MgAl (space group Cmcm) by r2SCAN → number of 3p electrons per aluminum atom in filled states 2.8, normalized first moment of the occupied Al 3p projected density of states about E_F -3.23 eV
Sr2PdCu3Ga4 (space group P-4m2) by r2SCAN → number of 4p electrons per gallium atom in filled states 2.5, normalized first moment of the occupied Ga 4p projected density of states about E_F -2.44 eV
Sc2Ir2Ga (space group Immm) by r2SCAN → number of 3d electrons per scandium atom in filled states 1.7, normalized first moment of the occupied Sc 3d projected density of states about E_F -2.64 eV, number of 5d electrons per iridium atom in filled states 8.1, normalized first moment of the occupied Ir 5d projected density of states about E_F -2.98 eV, number of 4s electrons per gallium atom in filled states 1.3, normalized first moment of the occupied Ga 4s projected density of states about E_F -7.34 eV
ZrAl2Ge (space group I4/mmm) by r2SCAN → number of 4d electrons per zirconium atom in filled states 3.5, normalized first moment of the occupied Zr 4d projected density of states about E_F -2.73 eV, number of 3p electrons per aluminum atom in filled states 2.1, normalized first moment of the occupied Al 3p projected density of states about E_F -3.95 eV, number of 4s electrons per germanium atom in filled states 1.4, normalized first moment of the occupied Ge 4s projected density of states about E_F -8.99 eV
Ni2Pd2Zn3 (space group R-3m) by r2SCAN → number of 3d electrons per nickel atom in filled states 9.0, normalized first moment of the occupied Ni 3d projected density of states about E_F -1.32 eV, number of 4d electrons per palladium atom in filled states 9.6, normalized first moment of the occupied Pd 4d projected density of states about E_F -3.29 eV, number of 3d electrons per zinc atom in filled states 10, normalized first moment of the occupied Zn 3d projected density of states about E_F -7.35 eV
CaZn2N2 (space group P-3m1) by r2SCAN → number of 3d electrons per zinc atom in filled states 10, mean energy of the filled zinc 3d states measured from the valence band edge -6.48 eV, number of 2p electrons per nitrogen atom in filled states 4.8, mean energy of the filled nitrogen 2p states measured from the valence band edge -2.67 eV
Rb2AsO3F (space group Pnma) by r2SCAN → number of 4p electrons per rubidium atom in filled states 6.0, mean energy of the filled rubidium 4p states measured from the valence band edge -8.50 eV, number of 4s electrons per arsenic atom in filled states 0.5, mean energy of the filled arsenic 4s states measured from the valence band edge -7.52 eV, number of 4p electrons per arsenic atom in filled states 1.2, mean energy of the filled arsenic 4p states measured from the valence band edge -3.80 eV
Gd9Bi5O5 (space group P4/n) by r2SCAN → number of 6p electrons per bismuth atom in filled states 3.8, normalized first moment of the occupied Bi 6p projected density of states about E_F -2.77 eV, number of 2p electrons per oxygen atom in filled states 4.8, normalized first moment of the occupied O 2p projected density of states about E_F -5.88 eV
La2Pd3Zn4In (space group P-4m2) by r2SCAN → number of 3d electrons per zinc atom in filled states 10, normalized first moment of the occupied Zn 3d projected density of states about E_F -7.40 eV, number of 5s electrons per indium atom in filled states 1.4, normalized first moment of the occupied In 5s projected density of states about E_F -5.82 eV, number of 5p electrons per indium atom in filled states 2.7, normalized first moment of the occupied In 5p projected density of states about E_F -2.71 eV
Ba3O(CO4) (space group I4/mcm) by r2SCAN → number of 5p electrons per barium atom in filled states 5.9, mean energy of the filled barium 5p states measured from the valence band edge -11.16 eV, number of 2p electrons per carbon atom in filled states 1.2, mean energy of the filled carbon 2p states measured from the valence band edge -5.77 eV, number of 2p electrons per oxygen atom in filled states 5.1, mean energy of the filled oxygen 2p states measured from the valence band edge -2.08 eV
LaMgAu2Ga2 (space group P-3m1) by r2SCAN → number of 5d electrons per lanthanum atom in filled states 2.1, normalized first moment of the occupied La 5d projected density of states about E_F -2.26 eV, number of 4f electrons per lanthanum atom in filled states 0.1, normalized first moment of the occupied La 4f projected density of states about E_F -1.79 eV, number of 5d electrons per gold atom in filled states 9.6, normalized first moment of the occupied Au 5d projected density of states about E_F -5.15 eV
LaPdPtGa2 (space group P4/nmm) by r2SCAN → number of 5d electrons per lanthanum atom in filled states 2.0, normalized first moment of the occupied La 5d projected density of states about E_F -2.65 eV, number of 4f electrons per lanthanum atom in filled states 0.2, normalized first moment of the occupied La 4f projected density of states about E_F -1.96 eV, number of 4d electrons per palladium atom in filled states 9.3, normalized first moment of the occupied Pd 4d projected density of states about E_F -3.39 eV
Bi4SnTe7 (space group P-3m1) by r2SCAN+rVV10 → number of 5s electrons per tellurium atom in filled states 1.9, mean energy of the filled tellurium 5s states measured from the valence band edge -10.90 eV, number of 5p electrons per tellurium atom in filled states 4.3, mean energy of the filled tellurium 5p states measured from the valence band edge -2.41 eV
LaMnNi3Al (space group P-6m2) by r2SCAN → number of 3d electrons per nickel atom in filled states 8.9, normalized first moment of the occupied Ni 3d projected density of states about E_F -2.00 eV, number of 3p electrons per aluminum atom in filled states 2.5, normalized first moment of the occupied Al 3p projected density of states about E_F -3.19 eV
RbAlP2O7 (space group P-1) by r2SCAN → number of 4p electrons per rubidium atom in filled states 6.0, mean energy of the filled rubidium 4p states measured from the valence band edge -8.50 eV, number of 3p electrons per aluminum atom in filled states 0.8, mean energy of the filled aluminum 3p states measured from the valence band edge -5.66 eV, number of 3p electrons per phosphorus atom in filled states 1.1, mean energy of the filled phosphorus 3p states measured from the valence band edge -5.47 eV
TiNiAuZn (space group F-43m) by r2SCAN → number of 3d electrons per titanium atom in filled states 3.0, normalized first moment of the occupied Ti 3d projected density of states about E_F -2.29 eV, number of 3d electrons per nickel atom in filled states 8.9, normalized first moment of the occupied Ni 3d projected density of states about E_F -1.80 eV, number of 5d electrons per gold atom in filled states 9.6, normalized first moment of the occupied Au 5d projected density of states about E_F -5.75 eV